First-principles data

formula	symmetry	method	result
SnGe5Si2	Amm2	vdW-DF2	calculated E_gap 0.00 eV
RhPt	P4/mmm	PBEsol	formation energy from the elements -0.01 eV per atom